Simulation summary

When Ag$_{3}$ScMg$_{4}$ [Im-3m, no. 229] is calculated with r2SCAN meta-GGA, the density of states within about 0.4 eV of the Fermi level is 0.553 states/eV per atom.
We ran HSE06 hybrid DFT on Lu6P3TeSe2 [C2/m] and found that its density of states within about 0.4 eV of the Fermi level is 0.270 states/eV per atom.
We ran rVV10 on Mo$_{3}$TiS$_{2}$Se$_{6}$ [P3m1, no. 156] and found that its density of states within about 0.4 eV of the Fermi level is 0.171 states/eV per atom.
We ran MS2 on GeSi$_{5}$C$_{5}$Sn [P3m1, no. 156] and found that its density of states within about 0.4 eV of the Fermi level is 0.105 states/eV per atom.
When MoPt$_{3}$Se$_{2}$Te$_{6}$ [P3m1, no. 156] is calculated with rVV10, the density of states within about 0.4 eV of the Fermi level is 0.545 states/eV per atom.
We ran r2SCAN+D3(BJ) on Ta5NbSi4 [P4/m] and found that its density of states within about 0.4 eV of the Fermi level is 0.493 states/eV per atom and its energy of mixing from Nb3Si2 and Ta3Si2 in the P4/mbm structure is 8.026 meV/atom.
When CdTlIr$_{4}$Sr$_{4}$Si$_{2}$ [I4mm, no. 107] is calculated with DFT (PBEsol), the density of states within about 0.4 eV of the Fermi level is 0.419 states/eV per atom, the shear modulus (Hill average) is 34.52 GPa, the Young's modulus (Hill average) is 84.67 GPa, the elastic constant C11 is 147.4 GPa, the elastic constant C12 is 33.92 GPa and the elastic constant C13 is 24.84 GPa.
When In$_{2}$AlIr$_{3}$Ru$_{3}$Zr$_{3}$ [Imm2, no. 44] is calculated with DFT (PBEsol), the density of states within about 0.4 eV of the Fermi level is 0.202 states/eV per atom, the highest zone-centre vibration of the computed cell is 298.4 cm⁻¹ and the energy of mixing from ZrRuIrAl and ZrRuIrIn in the F-43m structure is 0.896 meV/atom.
When Al$_{2}$Y [P6$_{3}$/mmc, no. 194] is calculated with DFT (PBEsol) (remark: doubtful: the average over energy may be far from the value at the Fermi level itself, and can even change the other way), the density of states within about 0.4 eV of the Fermi level is 0.575 states/eV per atom.
We ran HSE06 hybrid DFT on ZnAgPdSc [Imm2, no. 44] and found that its density of states within about 0.4 eV of the Fermi level is 0.443 states/eV per atom.
When Mo$_{4}$Ta [I4/mmm, no. 139] is calculated with HSE12s, the density of states within about 0.4 eV of the Fermi level is 0.361 states/eV per atom.
We ran r2SCAN+rVV10 on WZr$_{3}$SSe$_{7}$ [Pm, no. 6] and found that its density of states within about 0.4 eV of the Fermi level is 0.360 states/eV per atom.